Calculated properties

(112̄0)-oriented RbKZn₂P₂ surface (P3̄m1, no. 164), t_film = 6.1 Å / r2SCAN meta-GGA / average nearest-neighbor distance: 2.586 Å / height difference between the highest and lowest nuclei in the film: 4.984 Å / minimum atomic pair distance r_min: 2.192 Å
(001)-oriented Mg₂GaAl₂ surface (P2/m, no. 10), t_film = 6.9 Å / DFT (PBEsol) / average nearest-neighbor distance: 2.776 Å / height difference between the highest and lowest nuclei in the film: 5.369 Å / minimum atomic pair distance r_min: 2.685 Å
(100)-oriented Sr₂Ir₂Si surface (C2/c, no. 15), t_film = 9.6 Å / r2SCAN meta-GGA / average nearest-neighbor distance: 2.593 Å / height difference between the highest and lowest nuclei in the film: 8.691 Å / minimum atomic pair distance r_min: 2.351 Å
(001)-oriented PtCu₅ surface (P2/m, no. 10), t_film = 6.2 Å / r2SCAN meta-GGA / average nearest-neighbor distance: 2.536 Å / height difference between the highest and lowest nuclei in the film: 4.241 Å / minimum atomic pair distance r_min: 2.524 Å
(101)-oriented Ag₂HgI₄ surface (I4̄2m, no. 121), t_film = 11.3 Å / HSE06 hybrid DFT / average nearest-neighbor distance: 2.785 Å / height difference between the highest and lowest nuclei in the film: 10.46 Å / minimum atomic pair distance r_min: 2.755 Å
(101̄0)-oriented V₂CrB₆ surface (P6/mmm, no. 191), t_film = 8.9 Å / DFT (PBEsol) / average nearest-neighbor distance: 1.878 Å / height difference between the highest and lowest nuclei in the film: 7.489 Å / minimum atomic pair distance r_min: 1.660 Å
(100)-oriented In₃Ga₂P₅ surface (I4̄m2, no. 119), t_film = 4.0 Å / HSE06 hybrid DFT / average nearest-neighbor distance: 2.389 Å / height difference between the highest and lowest nuclei in the film: 2.741 Å / minimum atomic pair distance r_min: 2.281 Å
(100)-oriented InAl₂P₂Sb surface (I4̄m2, no. 119), t_film = 8.2 Å / HSE06 hybrid DFT / average nearest-neighbor distance: 2.441 Å / height difference between the highest and lowest nuclei in the film: 6.762 Å / minimum atomic pair distance r_min: 2.333 Å
(110)-oriented Cs₂PdS₂ surface (Cmc2₁, no. 36), t_film = 10.6 Å / HSE06 hybrid DFT / average nearest-neighbor distance: 2.687 Å / height difference between the highest and lowest nuclei in the film: 9.916 Å / minimum atomic pair distance r_min: 2.078 Å
(101)-oriented Mo₂Ni surface (I4/mcm, no. 140), t_film = 3.7 Å / r2SCAN meta-GGA / average nearest-neighbor distance: 2.367 Å / height difference between the highest and lowest nuclei in the film: 2.042 Å / minimum atomic pair distance r_min: 2.299 Å
(110)-oriented Ti₃Mo₂Pt surface (P4/mmm, no. 123), t_film = 8.9 Å / r2SCAN meta-GGA / average nearest-neighbor distance: 2.654 Å / height difference between the highest and lowest nuclei in the film: 6.655 Å / minimum atomic pair distance r_min: 2.629 Å
(110)-oriented ErZn₂ surface (Imma, no. 74), t_film = 3.7 Å / DFT (PBEsol) / average nearest-neighbor distance: 2.670 Å / height difference between the highest and lowest nuclei in the film: 2.903 Å / minimum atomic pair distance r_min: 2.578 Å